DFT results

r2SCAN meta-GGA gives the Cu$_3$I$_2$Se (010) surface in Imm2, orthorhombic a vacuum work function of 5.2 eV. r2SCAN meta-GGA predicts that the (010) surface of Mo2GaN in Cmcm has a vacuum work function of 4.5 eV. r2SCAN+rVV10 gives GeS$_3$Sn$_2$ in Pnma, orthorhombic a mass density of 4.81 g/cm3, an energy relative to the most stable decomposition products of 18 meV atom⁻¹ and a cohesive energy of 3.78 eV atom⁻¹. r2SCANh predicts that NiO$_{24}$Sn$_8$Sr$_7$ in P4mm, tetragonal has an atomic volume of 13 Å³/atom.